First-principles data

compound	symmetry	system	method	remark	result
Ag₃H₂F	#139	-	DFT (r2SCAN)	doubtful	hole conductivity effective mass (directional harmonic mean) 0.277 mₑ
Zr₂NbC	#63	-	HSEsol	without LO-TO splitting	highest optical phonon frequency at Γ 525 1/cm
Ir2Pd3	C2/m	-	HSEsol	-	theoretical Eg 0.0 eV
Mg₂CaSb₂	#164	+1% (0001) biaxial strain	DFT (PBEsol)	-	out-of-plane strain normal to (0001) -0.667 %
Si3C	R-3m	-	DFT (PBEsol)	-	lowest zone-centre optic mode frequency (negative when imaginary) 63.16 1/cm
CoGeN₂	#194	-	vdW-DF2	-	theoretical Eg 0.0 eV
NbAlPb₂O₆	#225	-	DFT (r2SCAN)	-	mean atomic volume 12 Å^3/atom
cubic FeBaO₃	-	3 GPa	DFT (PBEsol)	without LO-TO splitting	highest optical phonon frequency at Γ 461 1/cm